Formula  Space group  Case  Method  Bader effective charge of an individual Y atom at a distance of 4.2 Å from the defect center [e]  Bader effective charge of an individual Y atom at a distance of 4.6 Å from the defect center [e]
cubic yttrium oxide  Ia3̄  Sb substituting for Y, charge -2, on the Y site with 6 O at 2.25 to 2.33 Å  r²SCAN  2.20  2.19